{"formula": "Zr2TiS3H3Br3", "sg": "Cm, No. 8", "xc": "HSE06+D3(BJ)", "lowest zone-centre optic mode frequency (negative when imaginary) [1/cm]": 131.1}
{"formula": "Ag2SrSnCl6", "sg": "R3", "xc": "PBE0", "lowest zone-centre optic mode frequency (negative when imaginary) [1/cm]": 30.67}
{"formula": "TiWRhAl3", "sg": "Amm2, No. 38", "xc": "DFT (PBEsol)", "lowest zone-centre optic mode frequency (negative when imaginary) [1/cm]": 134.5}
{"formula": "Ba2Sr3Pd", "sg": "Immm, No. 71", "xc": "hybrid DFT (HSE06)", "lowest zone-centre optic mode frequency (negative when imaginary) [1/cm]": 30.63}
{"formula": "Sr2SnO4", "sg": "Cmce", "case": "at 2.5 GPa", "xc": "hybrid DFT (HSE06)", "lowest zone-centre optic mode frequency (negative when imaginary) [1/cm]": 17.09}
{"formula": "CdZn7Se2Te6", "sg": "Pmm2", "case": "-0.8% biaxial strain in the (010) plane", "xc": "DFT (PBEsol)", "lowest zone-centre optic mode frequency (negative when imaginary) [1/cm]": 30.01}
{"formula": "H4SnNI3", "sg": "R3", "xc": "DFT (r2SCAN)", "lowest zone-centre optic mode frequency (negative when imaginary) [1/cm]": 34.62}
{"formula": "chalcopyrite CdGeP2", "sg": "I-42d", "case": "-3% biaxial strain in the (110) plane", "xc": "HISS", "lowest zone-centre optic mode frequency (negative when imaginary) [1/cm]": 68.74}
{"formula": "EuOH", "sg": "R-3m, No. 166", "case": "-3% biaxial strain in the (0001) plane", "xc": "DFT (PBEsol)", "lowest zone-centre optic mode frequency (negative when imaginary) [1/cm]": 98.81}
{"formula": "ordered AgCl0.75Br0.25", "sg": "I-42m, No. 121", "xc": "GFN1-xTB (tight binding)", "lowest zone-centre optic mode frequency (negative when imaginary) [1/cm]": 41.72}
{"formula": "ZrNi2Si2", "sg": "I4/mmm", "case": "+2.4% biaxial strain in the (001) plane, other dimensions held", "xc": "SevenNet-l3i5 (machine-learned potential)", "lowest zone-centre optic mode frequency (negative when imaginary) [1/cm]": 108.5}
{"formula": "Li2TiI6", "sg": "R-3, No. 148", "xc": "r2SCAN+D3(BJ)", "lowest zone-centre optic mode frequency (negative when imaginary) [1/cm]": 50.78}
{"formula": "Sc2AlSiGe", "sg": "Imm2, No. 44", "xc": "PET-OMat-S (machine-learned potential)", "lowest zone-centre optic mode frequency (negative when imaginary) [1/cm]": 83.72}
{"formula": "Be4Se3O", "sg": "P-43m, No. 215", "case": "+2% uniaxial strain along [110]", "xc": "N12", "lowest zone-centre optic mode frequency (negative when imaginary) [1/cm]": 150.7, "⟨ε∞⟩": 5.873, "n_avg (long-wavelength limit, mean over directions)": 2.424}
{"formula": "ordered PbGe3.5Si1.5", "sg": "P3m1, No. 156", "xc": "DFT (PBEsol)", "lowest zone-centre optic mode frequency (negative when imaginary) [1/cm]": 24.69}
{"formula": "Ba2CN2BrI", "sg": "Cm", "case": "at 3 GPa", "xc": "DFT (PBEsol)", "lowest zone-centre optic mode frequency (negative when imaginary) [1/cm]": 60.07, "⟨ε∞⟩": 3.930, "n_avg (long-wavelength limit, mean over directions)": 1.982}
{"formula": "zirconium monosulfide (ZrS)", "sg": "P-62m, No. 189", "xc": "SevenNet-0 (machine-learned potential)", "lowest zone-centre optic mode frequency (negative when imaginary) [1/cm]": -86.51}
{"formula": "Cd3PFI2", "sg": "Pm, No. 6", "xc": "DFT (PBEsol)", "lowest zone-centre optic mode frequency (negative when imaginary) [1/cm]": 17.66}
{"formula": "HgGaI", "sg": "P3m1, No. 156", "xc": "rev-vdW-DF2", "lowest zone-centre optic mode frequency (negative when imaginary) [1/cm]": 56.19}
{"formula": "InGa4P2As3", "sg": "R3m, No. 160", "xc": "DFT (r2SCAN)", "lowest zone-centre optic mode frequency (negative when imaginary) [1/cm]": 43.65, "mean κ_lat (T = 300 K) [W m-1 K-1]": 26.89, "300 K lattice thermal conductivity (LTC) transverse to the c axis [W m-1 K-1]": 30.46, "lattice thermal conductivity (κxx + κyy + κzz)/3 at 300 K with one isotope per element [W m-1 K-1]": 27.37}
{"formula": "Ba2HfZrO6", "sg": "Fm-3m", "case": "-3% biaxial strain in the (001) plane, other dimensions held", "xc": "hybrid DFT (HSE06)", "lowest zone-centre optic mode frequency (negative when imaginary) [1/cm]": -105.2}
{"formula": "Na2AgInSe2", "sg": "P-6m2, No. 187", "xc": "DFT (r2SCAN)", "lowest zone-centre optic mode frequency (negative when imaginary) [1/cm]": -41.87}
{"formula": "ruthenium monoboride (RuB)", "sg": "P-6m2, No. 187", "case": "-1% biaxial strain in the (10-10) plane", "xc": "PET-OMAD-S (machine-learned potential)", "lowest zone-centre optic mode frequency (negative when imaginary) [1/cm]": 581.1}
{"formula": "Cs3RbS2", "sg": "P-4m2", "case": "at 0.5 GPa", "xc": "DFT (PBEsol)", "lowest zone-centre optic mode frequency (negative when imaginary) [1/cm]": 41.09}